Calculated properties

1. bare Ru(0001), tricarbonyl(trimethylenemethane)ruthenium adsorbed on a full inhibitor layer of 1-hexene (bound by BuCHCH2 → C6H11* + ½ H2; 4.4 per nm²), less one molecule per cell,, 1.57 nm² cell: r²SCAN+rVV10 (remark: it binds more strongly between the inhibitors) minimum H(molecule)–Ru(surface) distance 2.64 Å, vertical distance of the precursor's Ru above the undisturbed layer's highest heavy atom -1.8 Å, Bader charge of the adsorbate -0.07 e